Calculated properties

Within r2SCAN, Y(SeO4)F in C2/m (at 300 K) is found to have a median phonon MFP for thermal transport of 12 nm and a median phonon lifetime (heat-carrying modes) of 3.6 ps.
Within HSE06, a P atom occupying a Si lattice site in CdCu₂SiSe₃S in Cm is found to have a trap level Et − Ev (1+/0) of 1.30 eV, a trap depth Ec − Et (1+/0) of 0.37 eV, a trap level Et − Ev (0/1−) of 1.49 eV and a trap depth Ec − Et (0/1−) of 0.18 eV.
Within r2SCAN with HSE06 band edges, a native Lu interstitial in Ti₄Lu₂O₁₁ in C2/c (growth conditions giving the lowest defect formation energy) (remark: further charges may be stable) is found to have a formation energy for EF in the middle of the band gap of -1.60 eV.
Within vdW-DF2, MoPt2-type Pt₂V is found to have a total magnetic moment per atom of 0.0 μ_B/atom.
Within r2SCAN + spin-orbit coupling, holes in Al2Ge2O7 in C2/c (remark: The holes are so heavy that they may hop rather than move in bands, which the calculation assumes) is found to have a (S²σ/τ)_max at T = 300 K of 11 ×10¹⁰ W/(m K² s), a (S²σ/τ)_max at T = 600 K of 16 ×10¹⁰ W/(m K² s) and a (S²σ/τ)_max at T = 900 K of 17 ×10¹⁰ W/(m K² s).
A randomly substituted solid solution of BiFe₀.₆₂₅Al₀.₃₇₅O₃ in R3c was studied in r2SCAN+U, where its net magnetic spin moment μ_spin equals 0.00 μ_B/atom.
Within r2SCAN with HSE06 band edges, Al on Ti's site in ScTiSbO6 in P-31c (in the growth that favours it most) (remark: further charges may be stable) is found to have a defect formation energy of the 0 charge state for EF at the valence band edge of 1.35 eV.
SnInIrBa in R3m was studied in r2SCAN, where its EFG tensor eigenvalue Vzz for Ir equals 19.6 ×10²¹ V/m² and its Ir quadrupolar asymmetry parameter ηQ equals 0.00.
Within r2SCAN, the 197Au Mössbauer effect in AuAg₆Pt in P4/mmm is found to have an Au Mössbauer ΔEQ of -0.10 mm/s, an EFG tensor eigenvalue Vzz for Au of -0.93 ×10²¹ V/m² and an Au quadrupolar asymmetry parameter ηQ of 0.00.
Within HSE06 + spin-orbit coupling, hole transport in antiperovskite PbSc₃B is found to have a Seebeck coefficient α for a doping density of 1e+18/cm³ at 300 K of 15 μV/K, a Seebeck coefficient α for a doping density of 1e+19/cm³ at 300 K of 16 μV/K, a Seebeck coefficient α for a doping density of 1e+20/cm³ at 300 K of 24 μV/K and a Seebeck coefficient α for a doping density of 1e+21/cm³ at 300 K of 41 μV/K.
Within r2SCAN + spin-orbit coupling, Fe₂As₃ in R-3c is found to have a MAE/V of -0.75 MJ/m³ and an E_MAE of -0.19 meV per magnetic atom.
Within r2SCAN, a neutral Ag vacancy defect in Zn₉Ag₂Sr₃ in Immm (Ag-rich limit) (remark: ends as Zn on Ag's site, 4.7 Å from a vacancy of Zn) is found to have a total magnetic moment change ΔM of 0.0 μB.